Computed values

formula	space group	system	theory	remark	result
cobalt metal	Fm-3m, no. 225	freestanding 0.73-nm-diameter nanowire oriented along the [100] direction, 14 atoms in one repeat length	PBEsol	not checked against measurements	energy ΔE above the bulk crystalline phase (T = 0 K) 1.119 eV/atom; excess energy normalized by the nominal surface area at 0 K 3.16 J m⁻²
osmium	P6_3/mmc, no. 194	suspended (0001)-oriented film, 1.73 nm in thickness,, 8 ML thick	PBEsol on rescaled r2SCAN geometries	not checked against measurements	energy ΔE above the bulk crystalline phase (T = 0 K) 0.342 eV/atom; excess energy normalized by the nominal surface area at 0 K 3.39 J m⁻²
wolfram	Im-3m, no. 229	suspended (100)-oriented film, 0.63 nm in thickness,, 4 ML thick	PBEsol on rescaled r2SCAN geometries	not checked against measurements	energy ΔE above the bulk crystalline phase (T = 0 K) 1.345 eV/atom; excess energy normalized by the nominal surface area at 0 K 4.32 J m⁻²
CoAl	Pm-3m	free-standing 3.02 nm thick (111) film, 37 atomic layers, both faces Al-terminated	r2SCAN on rescaled PBEsol geometries	not checked against measurements	energy ΔE above the bulk crystal at T = 0 K with Al metal as the reservoir for atoms in excess of stoichiometry 0.095 eV/atom; excess energy normalised by nominal surface area (T = 0 K, extra atoms referred to aluminum metal) 2.04 J m⁻²
dimolybdenum nitride	I4_1/amd, no. 141	suspended (100)-oriented film, 0.64 nm in thickness,, 3 ML thick	r2SCAN	not checked against measurements	energy ΔE above the bulk crystalline phase (T = 0 K) 0.475 eV/atom; excess energy normalized by the nominal surface area at 0 K 2.03 J m⁻²
Al3Sc	Pm-3m	free-standing 1.31 nm diameter [111] nanowire, 56 atoms per repeat, as Al42Sc14	RPBE on rescaled r2SCAN geometries	not checked against measurements	energy ΔE above the bulk crystalline phase (T = 0 K) 0.458 eV/atom; excess energy normalized by the nominal surface area at 0 K 1.38 J m⁻²
titanium(III) nitride	Fm-3m, no. 225	freestanding 0.48-nm-diameter nanowire oriented along the [100] direction, modeled as a periodic Ti4N4 cell of 8 atoms	PBEsol on rescaled r2SCAN geometries	not checked against measurements	energy ΔE above the bulk crystalline phase (T = 0 K) 1.068 eV/atom; excess energy normalized by the nominal surface area at 0 K 2.18 J m⁻²
MoSi2	I4/mmm	free-standing 0.23 nm thick (110) film, 1 atomic layer	r2SCAN	not checked against measurements; magnetic here, unlike the bulk, perhaps spuriously	energy ΔE above the bulk crystalline phase (T = 0 K) 1.711 eV/atom; excess energy normalized by the nominal surface area at 0 K 2.32 J m⁻²
CuAl2	I4/mcm	free-standing 0.96 nm diameter [001] nanowire, 24 atoms per repeat, as Al16Cu8	r2SCAN	not checked against measurements; partly reconstructed from the ideal cut	energy ΔE above the bulk crystalline phase (T = 0 K) 0.516 eV/atom; excess energy normalized by the nominal surface area at 0 K 1.38 J m⁻²
nickel monoaluminide	Pm-3m, no. 221	suspended (111)-oriented film, 1.07 nm in thickness,, 13-layer slab, Al-terminated on both sides	r2SCAN	not checked against measurements	energy ΔE above the bulk crystal at T = 0 K with Al metal as the reservoir for atoms in excess of stoichiometry 0.218 eV/atom; excess energy normalised by nominal surface area (T = 0 K, extra atoms referred to aluminum metal) 1.60 J m⁻²
titanium monoaluminide	P4/mmm, no. 123	suspended (111)-oriented film, 0.69 nm in thickness,, orientation relative to the four-atom cell axes, thickness of 3 atomic planes	r2SCAN	not checked against measurements; magnetic here, unlike the bulk, perhaps spuriously	energy ΔE above the bulk crystalline phase (T = 0 K) 0.498 eV/atom; excess energy normalized by the nominal surface area at 0 K 1.72 J m⁻²
titanium disilicide	Cmcm, no. 63	suspended (001)-oriented film, 0.53 nm in thickness,, 3 ML thick	RPBE on rescaled r2SCAN geometries	not checked against measurements	energy ΔE above the bulk crystalline phase (T = 0 K) 0.522 eV/atom; excess energy normalized by the nominal surface area at 0 K 1.55 J m⁻²
Pt	Fm-3m	free-standing 0.69 nm thick (110) film, 5 atomic layers	r2SCAN on rescaled PBEsol geometries	not checked against measurements	energy ΔE above the bulk crystalline phase (T = 0 K) 0.558 eV/atom; excess energy normalized by the nominal surface area at 0 K 2.03 J m⁻²
aluminium	Fm-3m, no. 225	freestanding 2.1-nm-diameter nanowire oriented along the [111] direction, 151 atoms in one repeat length	RPBE on rescaled r2SCAN geometries	not checked against measurements	energy ΔE above the bulk crystalline phase (T = 0 K) 0.180 eV/atom; excess energy normalized by the nominal surface area at 0 K 0.92 J m⁻²
CoSi	P213	free-standing 0.44 nm thick (100) film, 8 atomic layers, both faces Co/Si-terminated and cut 0.87 Å above the next Co/Si layer	r2SCAN	not checked against measurements; the relaxation wasn't fully converged; magnetic here, unlike the bulk, perhaps spuriously	energy ΔE above the bulk crystalline phase (T = 0 K) 0.596 eV/atom; excess energy normalized by the nominal surface area at 0 K 1.99 J m⁻²
nickel monosilicide	Pnma, no. 62	suspended (010)-oriented film, 0.83 nm in thickness,, 5 ML thick	RPBE on rescaled r2SCAN geometries	not checked against measurements	energy ΔE above the bulk crystalline phase (T = 0 K) 0.303 eV/atom; excess energy normalized by the nominal surface area at 0 K 1.65 J m⁻²
tungsten monocarbide	P-6m2, no. 187	freestanding 1.06-nm-diameter nanowire oriented along the [0001] direction, modeled as a periodic W12C12 cell of 24 atoms	RPBE on rescaled r2SCAN geometries	not checked against measurements	energy ΔE above the bulk crystalline phase (T = 0 K) 0.780 eV/atom; excess energy normalized by the nominal surface area at 0 K 3.13 J m⁻²
RhAl	Pm-3m	free-standing 1.2 nm diameter [110] nanowire, 36 atoms per repeat, as Al18Rh18	RPBE on rescaled r2SCAN geometries	not checked against measurements	energy ΔE above the bulk crystalline phase (T = 0 K) 0.594 eV/atom; excess energy normalized by the nominal surface area at 0 K 2.10 J m⁻²
gold	Fm-3m, no. 225	suspended (111)-oriented film, 2.38 nm in thickness,, 10 ML thick	PBEsol on rescaled r2SCAN geometries	not checked against measurements	energy ΔE above the bulk crystalline phase (T = 0 K) 0.089 eV/atom; excess energy normalized by the nominal surface area at 0 K 0.98 J m⁻²
MoP	P-6m2	free-standing 1.18 nm diameter [0001] nanowire, 24 atoms per repeat, as Mo12P12	RPBE on rescaled r2SCAN geometries	not checked against measurements	energy ΔE above the bulk crystalline phase (T = 0 K) 0.625 eV/atom; excess energy normalized by the nominal surface area at 0 K 2.02 J m⁻²
PtAl	P213	free-standing 0.61 nm diameter [110] nanowire, 14 atoms per repeat, as Al7Pt7	PBEsol on rescaled r2SCAN geometries	not checked against measurements; partly reconstructed from the ideal cut	energy ΔE above the bulk crystalline phase (T = 0 K) 1.194 eV/atom; excess energy normalized by the nominal surface area at 0 K 2.03 J m⁻²
Ag	Fm-3m	free-standing 0.56 nm diameter [111] nanowire, 10 atoms per repeat	RPBE on rescaled r2SCAN geometries	not checked against measurements; partly reconstructed from the ideal cut	energy ΔE above the bulk crystalline phase (T = 0 K) 0.549 eV/atom; excess energy normalized by the nominal surface area at 0 K 0.67 J m⁻²
rhodium monosilicide	Pnma, no. 62	suspended (001)-oriented film, 0.32 nm in thickness,, 4 atomic layers thick, Si surface and Rh subsurface layers on each side, 0.93 Å apart before relaxation	RPBE on rescaled r2SCAN geometries	not checked against measurements; the relaxation wasn't fully converged	energy ΔE above the bulk crystalline phase (T = 0 K) 1.038 eV/atom; excess energy normalized by the nominal surface area at 0 K 1.90 J m⁻²
cobalt disilicide	Fm-3m, no. 225	suspended (111)-oriented film, 3.07 nm in thickness,, 30 atomic layers thick, Si surface and Co subsurface layers on each side, 0.77 Å apart before relaxation	RPBE on rescaled r2SCAN geometries	not checked against measurements	energy ΔE above the bulk crystalline phase (T = 0 K) 0.069 eV/atom; excess energy normalized by the nominal surface area at 0 K 1.33 J m⁻²